DFT results

monoclinic ZrO2 [P21/c], Mg on Zr's site, charge -1, spin 1/2, about C1 symmetry, nucleus: O with 1 Mg at 2.18 Å and 2 Zr at 2.20 to 2.25 Å, with the most spin; DD-PBE0 on HSE06 geometries (remark: this charge is never the stable one); isotropic ¹⁷O hyperfine coupling a: -40.4 MHz; axial ¹⁷O hyperfine coupling b (A∥ = a + 2b): -126 MHz; quadrupole coupling eQVzz/h of ¹⁷O: -15.0 MHz; net spin on the atom (in its Voronoi cell): 0.863 electrons
baddeleyite-type HfO2, B interstitial defect, charge -2, spin 1/2, about C1 symmetry, nucleus: O with 3 Hf at 2.02 to 2.13 Å, 2.68 Å from the atom with the most spin; r²SCAN on HSE06 geometries (remark: this charge is never the stable one; in a test radical the isotropic part was over 25% off the all-electron value); isotropic ¹⁷O hyperfine coupling a: -14.8 MHz; axial ¹⁷O hyperfine coupling b (A∥ = a + 2b): -4.66 MHz
α-quartz SiO2 [P3221, no. 154], Pb substitutional on Si, charge +1, spin 1/2, about C1 symmetry, nucleus: O with 2 Si at 1.59 to 1.64 Å, 2.49 Å from the atom with the most spin; DD-PBE0 on HSE06 geometries (remark: HSE06, which gave the structure, may spread the hole too far); isotropic ¹⁷O hyperfine coupling a: -5.32 MHz; axial ¹⁷O hyperfine coupling b (A∥ = a + 2b): -10.0 MHz; quadrupole coupling eQVzz/h of ¹⁷O: -5.25 MHz; net spin on the atom (in its Voronoi cell): 0.050 electrons
hexagonal La2O3 [P-3m1], Al on La's site, charge +1, spin 1/2, about Cs symmetry, nucleus: O with 4 La at 2.38 to 2.44 Å, 2.96 Å from the atom with the most spin, mean of 2 alike; r²SCAN on HSE06 geometries (remark: in a test radical the isotropic part was over 25% off the all-electron value); isotropic ¹⁷O hyperfine coupling a: -3.53 MHz; axial ¹⁷O hyperfine coupling b (A∥ = a + 2b): -4.65 MHz
wurtzite ZnO, O vacancy next to a N substitutional on O, charge +2, spin 1/2, about Cs symmetry, nucleus: O with 4 Zn at 1.89 to 2.00 Å, 3.2 Å from the atom with the most spin, mean of 2 alike; hybrid DFT (HSE06); isotropic ¹⁷O hyperfine coupling a: -1.16 MHz; axial ¹⁷O hyperfine coupling b (A∥ = a + 2b): -1.62 MHz; quadrupole coupling eQVzz/h of ¹⁷O: -1.12 MHz; field-gradient asymmetry η: 0.44; net spin on the atom (in its Voronoi cell): 0.007 electrons; net p spin on the atom (in its PAW sphere): 0.006 electrons
rutile TiO2 [P42/mnm, no. 136], Fe substitutional on Ti, charge +2, spin 2, about Cs symmetry, nucleus: O with 1 Fe at 1.90 Å and 2 Ti at 1.95 to 2.00 Å, 1.9 Å from the atom with the most spin, mean of 2 alike; r²SCAN on HSE06 geometries (remark: in a test radical the isotropic part was over 25% off the all-electron value); isotropic ¹⁷O hyperfine coupling a: -3.38 MHz; axial ¹⁷O hyperfine coupling b (A∥ = a + 2b): 2.95 MHz
alpha-Al2O3 [R-3c], N on O's site, charge 0, spin 1/2, about C2 symmetry, nucleus: O with 4 Al at 1.85 to 1.97 Å, 2.86 Å from the atom with the most spin, mean of 2 alike; r²SCAN on HSE06 geometries (remark: in a test radical the isotropic part was over 25% off the all-electron value); isotropic ¹⁷O hyperfine coupling a: -0.56 MHz; axial ¹⁷O hyperfine coupling b (A∥ = a + 2b): -1.03 MHz
zircon-type HfSiO4, H interstitial defect next to a N substitutional on O, charge -1, spin 1/2, about C1 symmetry, nucleus: O with 1 Si at 1.61 Å and 2 Hf at 2.21 Å, 2.21 Å from the atom with the most spin; DD-PBE0 on HSE06 geometries (remark: this charge is never the stable one); isotropic ¹⁷O hyperfine coupling a: 6.29 MHz; axial ¹⁷O hyperfine coupling b (A∥ = a + 2b): -1.75 MHz; quadrupole coupling eQVzz/h of ¹⁷O: -2.60 MHz; net spin on the atom (in its Voronoi cell): 0.044 electrons
c-In2O3, In vacancy next to a Mg substitutional on In, charge 0, spin 1, on the In site with 6 O at a mean 2.18 Å and the In site with 6 O at a mean 2.19 Å, about C1 symmetry, nucleus: O with 1 O at 1.21 Å, with the most spin; hybrid DFT (HSE06); isotropic ¹⁷O hyperfine coupling a: -40.8 MHz; axial ¹⁷O hyperfine coupling b (A∥ = a + 2b): 45.0 MHz; quadrupole coupling eQVzz/h of ¹⁷O: -9.01 MHz; field-gradient asymmetry η: 0.12; net spin on the atom (in its Voronoi cell): 0.956 electrons; net s spin on the atom (in its PAW sphere): 0.015 electrons
HfZrO4 [Pc, no. 7], Cu substitutional on Hf, polar orthorhombic phase, Hf and Zr in alternate (001) planes, charge -2, spin 1/2, about C1 symmetry, nucleus: O with 1 Cu at 2.11 Å, 2 Zr at 2.13 to 2.23 Å and 1 Hf at 2.21 Å, 2.11 Å from the atom with the most spin; hybrid DFT (HSE06); isotropic ¹⁷O hyperfine coupling a: -30.6 MHz; axial ¹⁷O hyperfine coupling b (A∥ = a + 2b): -8.13 MHz; quadrupole coupling eQVzz/h of ¹⁷O: 1.17 MHz; field-gradient asymmetry η: 0.61; net spin on the atom (in its Voronoi cell): 0.044 electrons; net s spin on the atom (in its PAW sphere): 0.004 electrons
rock-salt MgO, C substitutional on O, charge +1, spin 3/2, about Oh symmetry, nucleus: O with 6 Mg at 2.10 to 2.13 Å, 2.96 Å from the atom with the most spin, mean of 12 alike; PBEsol on HSE06 geometries; isotropic ¹⁷O hyperfine coupling a: -3.01 MHz; axial ¹⁷O hyperfine coupling b (A∥ = a + 2b): -2.91 MHz; quadrupole coupling eQVzz/h of ¹⁷O: 0.54 MHz; net spin on the atom (in its Voronoi cell): 0.050 electrons
Si2N2O [Cmc21], B on Si's site next to a vacancy of O, charge 0, spin 1/2, about C1 symmetry, nucleus: O with 2 Si at 1.62 Å, 3.78 Å from the atom with the most spin; PBEsol on HSE06 geometries; isotropic ¹⁷O hyperfine coupling a: -6.34 MHz; axial ¹⁷O hyperfine coupling b (A∥ = a + 2b): -0.51 MHz; quadrupole coupling eQVzz/h of ¹⁷O: -5.03 MHz; net spin on the atom (in its Voronoi cell): 0.004 electrons
InGaZnO4 [P2/m, no. 10], Zn-on-Ga antisite defect next to an Al substitutional on Ga, Ga and Zn ordered in rows, charge 0, spin 1/2, about Cs symmetry, nucleus: O with 1 Al at 1.88 Å and 3 In at 2.23 to 2.27 Å, 2.6 Å from the atom with the most spin; hybrid DFT (HSE06); isotropic ¹⁷O hyperfine coupling a: -6.38 MHz; axial ¹⁷O hyperfine coupling b (A∥ = a + 2b): -9.35 MHz; quadrupole coupling eQVzz/h of ¹⁷O: -1.23 MHz; field-gradient asymmetry η: 0.65; net spin on the atom (in its Voronoi cell): 0.052 electrons; net s spin on the atom (in its PAW sphere): 0.001 electrons
cubic Y2O3 [Ia-3], vacancy of Y, charge -2, spin 1/2, on the Y site with 6 O at a mean 2.28 Å, about C1 symmetry, nucleus: O with 4 Y at 2.26 to 2.33 Å, 2.79 Å from the atom with the most spin; DD-PBE0 on HSE06 geometries (remark: this charge is never the stable one); isotropic ¹⁷O hyperfine coupling a: -6.20 MHz; axial ¹⁷O hyperfine coupling b (A∥ = a + 2b): -6.79 MHz; quadrupole coupling eQVzz/h of ¹⁷O: -1.23 MHz; net spin on the atom (in its Voronoi cell): 0.037 electrons